First-principles data

AsGa (F-43m), Frank partial bounding an extrinsic stacking fault, Burgers vector 1/3⟨111⟩, line along ⟨110⟩, fault plane (111), core structure: 5/7 ring, with every atom fourfold, dipole array with cores 20 Å apart
functional: r2SCAN meta-GGA
remark: not checked against measurements
prelogarithmic energy factor: 0.342 eV/Å
ΔV/L, averaged over the As and Ga cores: 1.7 Å³/Å